formula	case	method	remark	result
Si nitride Si-N bond cleavage by H2F3⁻ (Si(NH2)2(OH)-NHSiH3 cluster, aqueous phase)	associative pathway, 3 additional explicit waters, etchant concentration 1 mol/L	PBE0-D3(BJ)/SMD//B3LYP-D4	this method missed its lab check	Gibbs free energy of the third intermediate (adduct) relative to the separated reactants at 25 °C -67.0 kJ mol⁻¹; Gibbs free energy change from the separated reactants to the fourth intermediate (an adduct) at 25 °C -28.3 kJ mol⁻¹; ΔG(TS5) vs. separated reactants (H transfer, 25 °C) -26.5 kJ mol⁻¹; ΔG(INT5, adduct) at 25 °C relative to separated reactants -32.3 kJ mol⁻¹; relative free energy of TS6 (Si-N scission, 25 °C, isolated reactants = 0) -20.9 kJ mol⁻¹; G(product complex) − G(separated reactants) at 25 °C -65.6 kJ mol⁻¹
wet-etch step in which aqueous H2F3⁻ breaks the Si-O bond of the SiO2 cluster model Si(OH)3-OSiH3	associative pathway, 3 additional explicit waters, etchant concentration 1 mol/L	LC-ωPBE-D3(BJ)/SMD//B3LYP-D4	this method missed its lab check	Gibbs free energy of the third intermediate (adduct) relative to the separated reactants at 25 °C 44.9 kJ mol⁻¹; G(product complex) − G(separated reactants) at 25 °C 17.0 kJ mol⁻¹
Si nitride Si-N bond cleavage by H2PO4⁻ (SiF3-N(SiH3)2 cluster, aqueous phase)	associative pathway, 3 additional explicit waters, etchant concentration 1 mol/L	LC-ωPBE-D3(BJ)/SMD//B3LYP-D4	this method missed its lab check	Gibbs free energy of the third intermediate (adduct) relative to the separated reactants at 25 °C -6.9 kJ mol⁻¹; ΔG(TS4) vs. separated reactants (H transfer, 25 °C) -0.7 kJ mol⁻¹; Gibbs free energy change from the separated reactants to the fourth intermediate (an adduct) at 25 °C -24.7 kJ mol⁻¹; ΔG(INT5, adduct) at 25 °C relative to separated reactants -31.1 kJ mol⁻¹; relative free energy of TS6 (Si-N scission, 25 °C, isolated reactants = 0) -18.3 kJ mol⁻¹; G(product complex) − G(separated reactants) at 25 °C -39.3 kJ mol⁻¹
the aqueous cleavage of the Si-N bond of Si(NHSiH3)2F-NHSiH3 (a cluster model of silicon nitride) by HF with H3PO4	3 further explicit waters, etchant at 1 mol/L, its parts already together, associative path	r²SCAN-D4/SMD//B3LYP-D4	this method missed its lab check	Gibbs free energy of the third intermediate (adduct) relative to the separated reactants at 25 °C -26.0 kJ mol⁻¹; G(TS4) − G(separated reactants) at 25 °C (TS4 involving 2 H transfers) -23.1 kJ mol⁻¹; Gibbs free energy change from the separated reactants to the fourth intermediate (an adduct) at 25 °C -53.2 kJ mol⁻¹; ΔG of TS5 (Si–N cleavage) vs. separated reactants at 25 °C -19.3 kJ mol⁻¹; G(product complex) − G(separated reactants) at 25 °C -53.2 kJ mol⁻¹
the aqueous cleavage of the Si-O bond of SiF3-OPO(OH)2 (a cluster model of phosphosilicate glass) by HF	3 further explicit waters, etchant at 1 mol/L, associative path	ωB97M-V/C-PCM//B3LYP-D4	this method missed its lab check	Gibbs free energy of the third intermediate (adduct) relative to the separated reactants at 25 °C -9.8 kJ mol⁻¹; free energy of the fourth transition state (Si–O bond breaking with hydrogen transfer) with respect to the isolated reactants at 25 °C -18.4 kJ mol⁻¹; G(product complex) − G(separated reactants) at 25 °C -19.9 kJ mol⁻¹
hydrolysis of SiF3–OSi(OH)3 (a cluster mimicking SiO2) at the Si–O bond promoted by NH3(aq)	associative pathway, 3 additional explicit waters, etchant concentration 1 mol/L	ωB97M-V/C-PCM//B3LYP-D4	this method missed its lab check	Gibbs free energy of the third intermediate (adduct) relative to the separated reactants at 25 °C -20.6 kJ mol⁻¹; G(TS4) − G(separated reactants) at 25 °C (TS4 involving 3 H transfers) 26.3 kJ mol⁻¹; Gibbs free energy change from the separated reactants to the fourth intermediate (an adduct) at 25 °C 8.1 kJ mol⁻¹; ΔG of TS5 (Si–O cleavage) vs. separated reactants at 25 °C 15.9 kJ mol⁻¹; G(product complex) − G(separated reactants) at 25 °C -34.3 kJ mol⁻¹
H2PO4⁻-assisted hydrolysis of the Si–N bond in Si(NH2)3-NH2 (a silicon nitride cluster model) in aqueous solution	associative pathway, 3 additional explicit waters, etchant concentration 1 mol/L	PBE0-D3(BJ)/SMD//B3LYP-D4	this method missed its lab check	Gibbs free energy of the third intermediate (adduct) relative to the separated reactants at 25 °C 7.8 kJ mol⁻¹; Gibbs free energy change from the separated reactants to the fourth intermediate (an adduct) at 25 °C 8.7 kJ mol⁻¹; ΔG(INT5, adduct) at 25 °C relative to separated reactants -10.3 kJ mol⁻¹; ΔG(INT6) vs. separated reactants (adduct, 25 °C) -58.7 kJ mol⁻¹; Gibbs energy of the sixth transition state relative to the separated reactants (Si-O breaks and H transfer, 25 °C) 2.6 kJ/mol; Gibbs free energy of intermediate 7 (adduct) relative to the separated reactants at 25 °C -58.0 kJ mol⁻¹
the aqueous cleavage of the Ge-O bond of Ge(OH)F2-OGe(OH)3 (a cluster model of GeO2) by H3PO4	3 further explicit waters, etchant at 1 mol/L, associative path	LC-ωPBE-D3(BJ)/SMD//B3LYP-D4	this method missed its lab check	Gibbs free energy of the third intermediate (adduct) relative to the separated reactants at 25 °C -3.3 kJ mol⁻¹; Gibbs free energy change from the separated reactants to the fourth intermediate (an adduct) at 25 °C 7.8 kJ mol⁻¹; ΔG of TS5 (Ge–O cleavage) vs. separated reactants at 25 °C 10.5 kJ mol⁻¹; G(product complex) − G(separated reactants) at 25 °C -0.5 kJ mol⁻¹
Si nitride Si-N bond cleavage by H2PO4⁻ (SiF3-NHSiH3 cluster, aqueous phase)	associative pathway, 3 additional explicit waters, etchant concentration 1 mol/L	r²SCAN-D4/SMD//B3LYP-D4	this method missed its lab check	Gibbs free energy of the third intermediate (adduct) relative to the separated reactants at 25 °C -49.4 kJ mol⁻¹; free energy of the Si–N bond-breaking transition state TS4 relative to the isolated reactants at 25 °C -14.6 kJ mol⁻¹; G(product complex) − G(separated reactants) at 25 °C -56.1 kJ mol⁻¹
H3PO4-mediated Si–N bond scission in the SiCN model cluster Si(CH3)(NH2)2-NHSiH3 in water	associative pathway, 3 additional explicit waters, etchant concentration 1 mol/L	ωB97M-V/SMD//B3LYP-D4	this method missed its lab check	Gibbs free energy of the third intermediate (adduct) relative to the separated reactants at 25 °C -15.2 kJ mol⁻¹; G(TS4) − G(separated reactants) at 25 °C (TS4 involving 2 H transfers) -5.5 kJ mol⁻¹; Gibbs free energy change from the separated reactants to the fourth intermediate (an adduct) at 25 °C -40.9 kJ mol⁻¹; ΔG of TS5 (Si–N cleavage) vs. separated reactants at 25 °C -24.6 kJ mol⁻¹; G(product complex) − G(separated reactants) at 25 °C -85.5 kJ mol⁻¹
the aqueous cleavage of the Ge-N bond of Ge(OH)3-NHGe(OH)3 (a cluster model of the oxidised surface of a nitride of Ge) by OH⁻	3 further explicit waters, etchant at 1 mol/L, associative path	LC-ωPBE-D3(BJ)/SMD//B3LYP-D4	this method missed its lab check	Gibbs free energy of the third intermediate (adduct) relative to the separated reactants at 25 °C 4.8 kJ mol⁻¹; G(product complex) − G(separated reactants) at 25 °C -23.4 kJ mol⁻¹
silicon–nitrogen bond rupture by H2O in a cluster model of polysilazane or hydrogen-rich nitride, SiH(NH2)2-NHSiH3, with assistance from H3PO4(aq)	associative pathway, 3 additional explicit waters, etchant concentration 1 mol/L	ωB97M-V/C-PCM//B3LYP-D4	this method missed its lab check	Gibbs free energy of the third intermediate (adduct) relative to the separated reactants at 25 °C -21.6 kJ mol⁻¹; Gibbs free energy change from the separated reactants to the fourth intermediate (an adduct) at 25 °C -50.6 kJ mol⁻¹; ΔG of TS5 (Si–O cleavage) vs. separated reactants at 25 °C -28.9 kJ mol⁻¹; ΔG(INT5, adduct) at 25 °C relative to separated reactants -51.4 kJ mol⁻¹; ΔG(INT6) vs. separated reactants (adduct, 25 °C) 5.6 kJ mol⁻¹; Gibbs free energy of intermediate 7 (adduct) relative to the separated reactants at 25 °C -33.8 kJ mol⁻¹